At the r2SCAN meta-GGA level, a Ni-for-In substitution (Ni_In) in c-In2O3 (+1 charge state, on the 6-fold coordinated In site (In–O = 2.18 Å)) (remark: such values missed their lab check, which had only other elements) shows an initial-state E_B(defective) − E_B(pristine) for In 3d, averaged over 6 atoms 3.3 Å from the defect center of 0.38 eV and an initial-state E_B(defective) − E_B(pristine) for In 3d, averaged over 3 atoms 3.8 Å from the defect center of 0.40 eV.